| Formula | Symmetry | Method | Formation energy [eV per atom] |
|---|---|---|---|
| Mg4ZnSn3 | P4/mmm, No. 123 | DFT (r2SCAN) | -0.06 |
| SnPt2O6 | C2/m, No. 12 | rVV10 | -0.95 |